Simulation summary

Task: estimate the DFT (r2SCAN) result for Ra$_{4}$SrUO$_{8}$ (space group P1).
Answer: theoretical density 7.55 g cm⁻³, energy above the lowest-energy combination of other phases 97 meV per atom and cohesive energy E$_{c}$ 5.53 eV per atom

Q: What does DFT (r2SCAN) give for TlSe-type thallium indium diselenide?
A: The theoretical density is 6.86 g cm⁻³, the energy above the lowest-energy combination of other phases is -41 meV per atom and the cohesive energy E$_{c}$ is 3.06 eV per atom.
Experimentally, it has a density of 7.18 g/cm³ (tetragonal, single crystal, 293 K).

Task: estimate the r²SCAN+U result for MnSbO3 (space group Pnma).
Answer: heat of formation -1.62 eV per atom

Task: estimate the DFT (r2SCAN) result for SrNi$_{5}$SnP$_{2}$ (space group Cmcm).
Answer: magnetic moment 0.00 μB per atom